Relaxed structures from a DFT study of atomic Mo adsorbed on Si-terminated Mo3Si(110) precovered with 5.9 O per nm²

They can include metastable forms and reference structures, such as a clean host or a free molecule. Learned potentials proposed many of the starting structures, and made any amorphous part.

A slab (Mo49O8Si24), relaxed in rev-vdW-DF2 with the first 32 atoms held:
81
Lattice="11.9807 0 0 -3.9936 11.2955 0 0 0 22.5" pbc="T T F"
Si 5.99 0 6
Si 9.984 1.412 6
Si 1.997 2.824 6
Si 5.99 4.236 6
Si -1.997 5.648 6
Si 1.997 7.06 6
Si 5.99 8.472 6
Si -1.997 9.884 6
Mo 0.499 0.706 6.865
Mo 3.494 0.706 6.865
Mo -0.499 3.53 6.865
Mo 8.486 3.53 6.865
Mo 4.493 6.354 6.865
Mo 7.488 6.354 6.865
Mo 0.499 9.178 6.865
Mo 3.494 9.178 6.865
Mo 7.987 0.706 7.729
Mo 5.99 2.118 7.729
Mo 3.994 3.53 7.729
Mo 1.997 4.942 7.729
Mo 0 6.354 7.729
Mo -1.997 7.766 7.729
Mo 7.987 9.178 7.729
Mo 5.99 10.589 7.729
Mo 1.498 2.118 8.594
Mo 10.483 2.118 8.594
Mo 6.489 4.942 8.594
Mo 9.485 4.942 8.594
Mo 2.496 7.766 8.594
Mo 5.491 7.766 8.594
Mo -1.498 10.589 8.594
Mo 1.498 10.589 8.594
Si 0.006 4.251 9.432
Si 4.009 5.654 9.447
Si -0.006 8.46 9.446
Si 3.994 9.907 9.425
Si 0.02 0.001 9.48
Si 3.987 1.402 9.461
Si 7.984 2.826 9.472
Si 7.997 7.047 9.481
Mo 9.464 0.627 10.318
Mo 6.557 0.771 10.316
Mo 2.54 3.563 10.273
Mo -1.434 6.399 10.32
Mo 6.544 9.234 10.334
Mo 5.448 3.479 10.375
Mo 1.5 6.276 10.353
Mo -2.515 9.103 10.376
Mo -0.029 2.217 11.131
Mo 3.969 7.856 11.059
Mo 1.945 9.198 11.097
Mo 1.931 0.774 11.204
Mo 9.902 3.562 11.16
Mo 7.883 4.959 11.247
Mo 5.963 6.443 11.175
Mo -0.058 10.601 11.151
Mo 4.434 2.058 12.105
Mo 0.408 4.899 12.094
Mo 3.52 5.095 12.057
Mo 7.475 10.737 12.147
Mo 7.467 2.112 12.192
Mo -0.423 7.695 12.185
Mo 8.501 7.778 12.218
Mo 4.49 10.589 12.212
Si 9.96 1.568 12.692
Si 2.031 2.986 12.717
Si 9.837 5.637 12.71
Si 1.878 11.221 12.665
Si 2.046 7.195 12.774
Si 5.952 8.547 12.783
Si -1.804 9.928 12.776
Si 5.915 4.315 12.894
O -2.755 11.191 13.248
O 5.97 2.754 13.535
O 7.412 8.993 13.526
O 10.02 0.144 13.589
O 7.229 0.353 13.568
O -0.717 5.939 13.566
Mo 4.378 6.906 13.578
O -1.868 8.495 13.61
O 4.857 5.034 14.021

A slab (Mo49O8Si24), relaxed in rev-vdW-DF2 with the first 32 atoms held:
81
Lattice="11.9807 0 0 -3.9936 11.2955 0 0 0 22.5" pbc="T T F"
Si 5.99 0 6
Si 9.984 1.412 6
Si 1.997 2.824 6
Si 5.99 4.236 6
Si -1.997 5.648 6
Si 1.997 7.06 6
Si 5.99 8.472 6
Si -1.997 9.884 6
Mo 0.499 0.706 6.865
Mo 3.494 0.706 6.865
Mo -0.499 3.53 6.865
Mo 8.486 3.53 6.865
Mo 4.493 6.354 6.865
Mo 7.488 6.354 6.865
Mo 0.499 9.178 6.865
Mo 3.494 9.178 6.865
Mo 7.987 0.706 7.729
Mo 5.99 2.118 7.729
Mo 3.994 3.53 7.729
Mo 1.997 4.942 7.729
Mo 0 6.354 7.729
Mo -1.997 7.766 7.729
Mo 7.987 9.178 7.729
Mo 5.99 10.589 7.729
Mo 1.498 2.118 8.594
Mo 10.483 2.118 8.594
Mo 6.489 4.942 8.594
Mo 9.485 4.942 8.594
Mo 2.496 7.766 8.594
Mo 5.491 7.766 8.594
Mo -1.498 10.589 8.594
Mo 1.498 10.589 8.594
Si -0.001 4.239 9.448
Si 4.015 5.666 9.419
Si 0 8.472 9.448
Si 4 9.907 9.437
Si 0.009 0.017 9.481
Si 4.001 1.409 9.466
Si 7.982 2.821 9.459
Si 8.002 7.061 9.454
Mo 9.468 0.629 10.333
Mo 6.557 0.774 10.317
Mo 2.528 3.547 10.274
Mo 1.492 6.292 10.344
Mo -1.436 6.4 10.294
Mo 6.559 9.232 10.338
Mo 5.461 3.501 10.368
Mo -2.527 9.106 10.39
Mo 9.89 3.547 11.126
Mo 3.972 7.861 11.072
Mo 1.971 9.186 11.139
Mo -0.035 10.603 11.146
Mo 1.935 0.744 11.171
Mo -0.044 2.209 11.208
Mo 7.931 5.002 11.204
Mo 5.983 6.438 11.15
Mo 3.535 5.109 11.992
Mo 4.503 2.102 12.127
Mo 0.389 4.922 12.071
Mo -0.436 7.724 12.113
Mo 7.47 2.175 12.183
Mo 8.55 7.773 12.239
Mo 4.482 10.587 12.213
Mo 7.469 10.719 12.16
Si 9.911 1.551 12.715
Si 2.238 2.945 12.742
Si 9.974 5.634 12.688
Si 1.883 11.245 12.686
Si 2.018 7.069 12.834
Si 5.914 8.489 12.787
Si -1.786 9.963 12.793
Si 6.107 4.492 13.035
O 0.627 3.119 13.184
O -2.749 11.229 13.237
O 5.995 2.875 13.522
O 7.373 8.957 13.521
O 10.006 0.112 13.59
O 7.246 0.378 13.567
Mo 4.548 6.578 13.596
O -1.841 8.541 13.632
O 5.83 5.385 14.436

A slab (Mo49O8Si24), relaxed in rev-vdW-DF2 with the first 32 atoms held:
81
Lattice="11.9807 0 0 -3.9936 11.2955 0 0 0 22.5" pbc="T T F"
Si 5.99 0 6
Si 9.984 1.412 6
Si 1.997 2.824 6
Si 5.99 4.236 6
Si -1.997 5.648 6
Si 1.997 7.06 6
Si 5.99 8.472 6
Si -1.997 9.884 6
Mo 0.499 0.706 6.865
Mo 3.494 0.706 6.865
Mo -0.499 3.53 6.865
Mo 8.486 3.53 6.865
Mo 4.493 6.354 6.865
Mo 7.488 6.354 6.865
Mo 0.499 9.178 6.865
Mo 3.494 9.178 6.865
Mo 7.987 0.706 7.729
Mo 5.99 2.118 7.729
Mo 3.994 3.53 7.729
Mo 1.997 4.942 7.729
Mo 0 6.354 7.729
Mo -1.997 7.766 7.729
Mo 7.987 9.178 7.729
Mo 5.99 10.589 7.729
Mo 1.498 2.118 8.594
Mo 10.483 2.118 8.594
Mo 6.489 4.942 8.594
Mo 9.485 4.942 8.594
Mo 2.496 7.766 8.594
Mo 5.491 7.766 8.594
Mo -1.498 10.589 8.594
Mo 1.498 10.589 8.594
Si 4 1.417 9.427
Si 7.984 7.056 9.441
Si 4 9.855 9.444
Si 7.978 11.272 9.446
Si 8.01 2.836 9.451
Si -0.012 4.233 9.455
Si 3.991 5.637 9.459
Si 0.002 8.483 9.461
Mo 9.452 0.626 10.34
Mo 6.548 0.759 10.301
Mo 5.476 3.454 10.344
Mo 2.546 3.594 10.306
Mo -1.439 6.423 10.311
Mo -2.524 9.093 10.303
Mo 6.553 9.213 10.339
Mo 1.448 6.307 10.372
Mo 1.929 0.671 11.129
Mo -0.06 2.097 11.149
Mo 1.991 9.275 11.119
Mo 0.017 10.653 11.138
Mo 9.969 3.618 11.207
Mo 7.986 5.026 11.153
Mo 5.918 6.337 11.166
Mo 3.898 7.735 11.2
Mo 4.405 2.045 12.107
Mo 0.453 4.863 12.107
Mo 8.432 7.757 12.133
Mo 4.464 10.516 12.097
Mo 7.448 2.263 12.16
Mo 3.479 4.91 12.168
Mo -0.52 7.908 12.181
Mo 7.511 10.501 12.234
Si 10.057 1.373 12.719
Si 1.86 2.733 12.661
Si -1.946 5.807 12.73
Si 5.839 8.396 12.698
Si -1.983 9.912 12.689
Si 6.066 4.412 12.825
Si 1.995 7.093 12.817
Si 1.995 11.266 12.826
O 9.255 2.732 13.2
O 1.969 5.578 13.542
O 3.218 3.176 13.551
O 0.917 8.082 13.574
O 7.226 8.76 13.591
O 5.968 11.272 13.61
Mo 6.025 2.188 14.163
O 5.92 0.316 14.519
O 5.87 4.075 14.491

A slab (Mo49O8Si24), relaxed in rev-vdW-DF2 with the first 32 atoms held:
81
Lattice="11.9807 0 0 -3.9936 11.2955 0 0 0 22.5" pbc="T T F"
Si 5.99 0 6
Si 9.984 1.412 6
Si 1.997 2.824 6
Si 5.99 4.236 6
Si -1.997 5.648 6
Si 1.997 7.06 6
Si 5.99 8.472 6
Si -1.997 9.884 6
Mo 0.499 0.706 6.865
Mo 3.494 0.706 6.865
Mo -0.499 3.53 6.865
Mo 8.486 3.53 6.865
Mo 4.493 6.354 6.865
Mo 7.488 6.354 6.865
Mo 0.499 9.178 6.865
Mo 3.494 9.178 6.865
Mo 7.987 0.706 7.729
Mo 5.99 2.118 7.729
Mo 3.994 3.53 7.729
Mo 1.997 4.942 7.729
Mo 0 6.354 7.729
Mo -1.997 7.766 7.729
Mo 7.987 9.178 7.729
Mo 5.99 10.589 7.729
Mo 1.498 2.118 8.594
Mo 10.483 2.118 8.594
Mo 6.489 4.942 8.594
Mo 9.485 4.942 8.594
Mo 2.496 7.766 8.594
Mo 5.491 7.766 8.594
Mo -1.498 10.589 8.594
Mo 1.498 10.589 8.594
Si 3.993 1.417 9.42
Si 3.991 5.646 9.428
Si 7.993 7.063 9.435
Si 0.017 8.481 9.442
Si 8.007 2.83 9.48
Si -0.019 4.232 9.469
Si 3.997 9.877 9.472
Si -3.992 11.29 9.455
Mo 6.57 0.758 10.301
Mo 5.456 3.455 10.306
Mo 2.515 3.573 10.32
Mo -1.445 6.405 10.286
Mo -2.52 9.102 10.31
Mo 6.56 9.234 10.329
Mo 9.464 0.624 10.378
Mo 1.465 6.306 10.376
Mo 5.959 6.39 11.141
Mo -0.024 10.666 11.092
Mo 1.958 0.709 11.153
Mo -0.03 2.119 11.164
Mo 9.922 3.581 11.222
Mo 7.963 5.023 11.154
Mo 3.932 7.783 11.171
Mo 1.956 9.214 11.2
Mo 4.472 2.062 12.074
Mo 3.49 4.998 12.068
Mo 8.439 7.758 12.131
Mo -0.518 7.907 12.059
Mo 7.436 2.215 12.179
Mo 0.47 4.859 12.174
Mo 7.54 10.504 12.221
Mo 4.476 10.589 12.224
Si 5.916 0.046 12.67
Si 5.892 4.356 12.695
Si -1.942 5.801 12.724
Si 5.831 8.449 12.707
Si -1.969 9.904 12.689
Si 10.188 1.455 12.793
Si 1.952 2.686 12.808
Si 2.156 7.077 12.992
O 1.173 8.427 13.132
O 9.204 2.699 13.257
O 10.062 0.011 13.611
O 7.293 0.439 13.56
O 5.969 2.935 13.584
O 7.239 8.759 13.587
Mo 1.924 4.806 14.225
O 2.021 2.936 14.519
O 2.384 6.608 14.618

A slab (Mo48O8Si24), relaxed in rev-vdW-DF2 with the first 32 atoms held:
80
Lattice="11.9807 0 0 -3.9936 11.2955 0 0 0 22.5" pbc="T T F"
Si 5.99 0 6
Si 9.984 1.412 6
Si 1.997 2.824 6
Si 5.99 4.236 6
Si -1.997 5.648 6
Si 1.997 7.06 6
Si 5.99 8.472 6
Si -1.997 9.884 6
Mo 0.499 0.706 6.865
Mo 3.494 0.706 6.865
Mo -0.499 3.53 6.865
Mo 8.486 3.53 6.865
Mo 4.493 6.354 6.865
Mo 7.488 6.354 6.865
Mo 0.499 9.178 6.865
Mo 3.494 9.178 6.865
Mo 7.987 0.706 7.729
Mo 5.99 2.118 7.729
Mo 3.994 3.53 7.729
Mo 1.997 4.942 7.729
Mo 0 6.354 7.729
Mo -1.997 7.766 7.729
Mo 7.987 9.178 7.729
Mo 5.99 10.589 7.729
Mo 1.498 2.118 8.594
Mo 10.483 2.118 8.594
Mo 6.489 4.942 8.594
Mo 9.485 4.942 8.594
Mo 2.496 7.766 8.594
Mo 5.491 7.766 8.594
Mo -1.498 10.589 8.594
Mo 1.498 10.589 8.594
Si -0.005 4.217 9.442
Si 4.008 5.656 9.449
Si -0.011 8.466 9.44
Si 4.007 9.891 9.448
Si 0.012 0.023 9.476
Si 3.987 1.407 9.461
Si 7.981 2.812 9.456
Si 7.988 7.053 9.466
Mo 9.479 0.626 10.326
Mo 6.558 0.749 10.319
Mo 2.547 3.592 10.324
Mo 1.464 6.277 10.29
Mo -1.438 6.398 10.307
Mo 6.564 9.231 10.305
Mo 5.458 3.465 10.354
Mo -2.536 9.102 10.383
Mo 9.902 3.545 11.124
Mo 3.958 7.843 11.136
Mo -0.043 10.59 11.146
Mo 1.945 0.756 11.164
Mo -0.03 2.207 11.218
Mo 7.94 4.975 11.175
Mo 5.962 6.457 11.179
Mo 1.944 9.165 11.151
Mo 4.499 2.054 12.143
Mo 0.392 4.925 12.096
Mo 3.488 5.105 12.097
Mo -0.474 7.755 12.118
Mo 7.488 2.085 12.201
Mo 8.501 7.749 12.23
Mo 4.484 10.585 12.204
Mo 7.455 10.705 12.163
Si 9.922 1.541 12.72
Si 9.95 5.624 12.69
Si 1.91 7.041 12.702
Si 5.917 8.528 12.704
Si 1.878 11.223 12.693
Si 2.246 2.97 12.783
Si 6.09 4.269 12.753
Si -1.835 9.963 12.772
O 0.612 3.093 13.169
O -2.768 11.24 13.24
O 5.12 5.49 13.303
O 7.332 8.916 13.544
O 10.018 0.1 13.594
O 7.247 0.345 13.576
O 5.988 2.826 13.584
O -1.872 8.538 13.614
